Computed values

Compound & Case & Functional & Remark & Quadrupole coupling C_Q of ⁶⁷Zn [MHz] \\
\hline
amorphous InGaZnO4 (cooled at 270 K/ps) & Zn atom (bonded to 4 O at 1.88 to 2.09 Å), defect-free, quenched sample 2 & r2SCAN with semicore states & such values missed their lab check; a learned potential made the glass & -28.9 \\